First-principles data

Formula & Space group & Theory & Volume [Å³ per atom] \\
\hline
NiRhGe$_{4}$ & C2/m & DFT (r2SCAN) & 16.1 \\
CdAg$_{2}$GeTe$_{4}$ & Fmm2 & DFT-PBEsol & 31.3 \\
GaAl$_{2}$In$_{3}$P$_{6}$ & Cm & DFT-PBEsol & 22.7 \\
MgCa$_{4}$ & I4/m & PET-OMAD-S (machine-learned potential) & 36.4 \\